## cubic ZrSr2GeO6 in Fm-3m, hole carriers
HSE06 + spin-orbit coupling results
(S²σ/τ)_max at T = 300 K: 33 ×10¹⁰ W/(m K² s)
(S²σ/τ)_max at T = 600 K: 67 ×10¹⁰ W/(m K² s)
(S²σ/τ)_max at T = 900 K: 88 ×10¹⁰ W/(m K² s)